1. V-substituted SiGe (F-43m, Ge-site dopant fraction 6.25%, dopant concentration 1.5×10²¹ cm⁻³), ordered alloy, periodic array of neutral dopants, at the undoped r2SCAN lattice, no spin-orbit coupling: LAK on r2SCAN geometries (remark: not checked against measurements) mean energy of the minority-spin V d level in the valence band (above the valence band edge) -0.41 eV, bottom of the minority-spin V d level in the valence band (above the valence band edge) -0.82 eV, top of the minority-spin V d level in the valence band (above the valence band edge) -0.08 eV, filling of the minority-spin V d level in the valence band 85 %, share on V of the minority-spin V d level in the valence band 27 %